First-principles data

Formula & System & Functional & Remark & Result \\
\hline
bare (10$\bar{1}$0) face of AlN & Cl atom (in Cl4Ta; bonded to Ta, and to Al of the surface; one of 3 alike) of reacted TaCl5 (split into Cl4Ta (on Al and N) and Cl (on Al)), surface coverage 1.08 nm⁻² & r2SCAN+rVV10 & other products may be lower & bond length Cl-Ta 2.64 Å; bond length Cl-Al (to the surface) 2.19 Å; height above the adsorbate-free surface's top heavy atom 2.1 Å \\
a-InGaZnO$_4$ with 6.9 surface OH sites per nm² & band of the Ga-O stretch of O bonded to Ga and Ti (mixed with the Ti-O stretch of OH bonded to Ga and Ti; Ti-Cl stretch of Cl bonded to Ti; one mode per cell) at the reacting site after the step O-H* + TiCl4 → O-TiCl3* + HCl, cell covering 1.2 square nanometres & rev-vdW-DF2 & not checked against measurements; one small patch, and a learned potential made the glass; the product may have lower forms & infrared intensity (per cell, field normal to the surface) 4.2 km/mol \\
gas-phase abstraction from RhCl3 by GeH3 to form RhCl2 and GeH3Cl & - & PW6B95-D3(BJ)//ωB97X-D3(BJ) & the same calculation in ωB97M-V missed its lab check on transition metals' reaction enthalpies; a ground state's spin is unsure & reaction enthalpy at 298 K -211.5 kJ/mol \\
surface reaction Si$_2$H$_6$(ads) → 2 SiH$_3$(ads) on Si-terminated tetragonal MoSi$_2$(112) with 19.4 Mo per nm² coadsorbed & 1.24 nm² of surface per periodic cell & harmonic transition-state theory on RPBE//rev-vdW-DF2 & the surface itself rearranges; the layer rearranges into a lower form than its reference; an adsorbed state may be short-lived; it may split as it lands; the path may rise further; only an estimate, as no saddle converged; further bonds break past the saddle & log10 of the forward rate constant in s⁻¹ (200 °C) 7.3; log10 of the forward rate constant in s⁻¹ (300 °C) 8.0; log10 of the forward rate constant in s⁻¹ (400 °C) 8.5 \\